Computed values

At the HSE06 on r²SCAN geometries level, an O atom (bonded to 1 In, 1 Ga and 2 Zn; 3.61 Å from the defect) at an O vacancy holding one H (charge -1; as H on metal; the missing O was bonded to 1 In, 1 Ga and 2 Zn; nearest metals Ga at 1.9 Å, Zn at 2.4 Å, Zn at 2.5 Å, In at 2.9 Å and Ga at 3.4 Å) in a-InGaZnO4 obtained at a quenching rate of 270 K ps⁻¹ (remark: such values missed their lab check; a learned potential made the glass; it may ionize in a larger cell; metals trap two of the electrons, and in HSE06 such forms are almost never as stable as charge +1) shows a NQCC C_Q for ¹⁷O of -1.82 MHz. According to LAK on r²SCAN geometries, an O atom (bonded to 2 In, 1 Ga and 1 Zn at 1.92 to 2.31 Å) in amorphous indium gallium zinc oxide with an atomic ratio of In:Ga:Zn = 3:1:2 (defect-free, quenched sample 4) (remark: such values missed their lab check; a learned potential made the glass; the sign means little, as η is near 1) has a NQCC C_Q for ¹⁷O of 2.56 MHz. According to HSE06 on r²SCAN geometries, an O atom (bonded to 1 In, 1 Ga and 2 Zn at 1.88 to 2.24 Å) in amorphous indium gallium zinc oxide with an atomic ratio of In:Ga:Zn = 5:1:3 (defect-free, quenched sample 1) (remark: such values missed their lab check; a learned potential made the glass) has a NQCC C_Q for ¹⁷O of -3.25 MHz. According to LAK on r²SCAN geometries, an O atom (bonded to 1 In, 1 Ga and 1 Zn at 1.84 to 2.05 Å) in amorphous indium gallium zinc oxide with an atomic ratio of In:Ga:Zn = 1:3:6 (defect-free, quenched sample 2) (remark: such values missed their lab check; a learned potential made the glass) has a NQCC C_Q for ¹⁷O of 5.15 MHz. At the DFT (r2SCAN) level, an O atom (bonded to 3 Ga; 2.60 Å from the defect) at an O vacancy (charge +2; the missing O was bonded to 3 Ga; nearest metals Ga at 1.8 Å, Ga at 2.2 Å, Ga at 2.4 Å, Ga at 2.4 Å and Ga at 3.2 Å) in a-Ga2O3 (remark: such values missed their lab check; a learned potential made the glass; includes a lasting rearrangement of the glass) shows a NQCC C_Q for ¹⁷O of 5.89 MHz and a η (EFG) of 0.52. According to LAK on r²SCAN geometries, an O atom (bonded to 2 In, 1 Ga and 1 Zn; 2.87 Å from the defect) at an O vacancy (charge +2; the missing O was bonded to 2 In and 2 Zn; nearest metals Zn at 2.2 Å, Zn at 2.4 Å, In at 2.5 Å, In at 2.7 Å and Ga at 2.9 Å) in amorphous In-Ga-Zn oxide (In:Ga:Zn = 2:1:1) (remark: such values missed their lab check; a learned potential made the glass; includes a lasting rearrangement of the glass) has a NQCC C_Q for ¹⁷O of 2.33 MHz. At the DFT (r2SCAN) level, an O atom (bonded to 1 In and 3 Zn; 3.40 Å from the defect) at an O vacancy holding two H (charge +2; as one H on metal and a hydroxyl; the missing O was bonded to 3 In and 1 Zn; nearest metals Zn at 2.1 Å, In at 2.1 Å, In at 2.2 Å, In at 2.7 Å and Zn at 2.8 Å) in amorphous In-Zn oxide (In:Zn = 1:3) (remark: such values missed their lab check; a learned potential made the glass) shows a NQCC C_Q for ¹⁷O of -1.46 MHz and a η (EFG) of 0.47.